Computed values

According to MS1, In7GaTe3Se5 (P3m1, no. 156) has a calculated max. energy gap near EF of 0.316 eV and a calculated electronic gap between occupied and empty levels of 0.316 eV.
According to PBE0, BaTiO3 (Pm, no. 6) has a calculated max. energy gap near EF of 3.976 eV and a calculated electronic gap between occupied and empty levels of 3.976 eV. In experiments on BaTiO3 (P4mm), the band gap is 3.4 eV.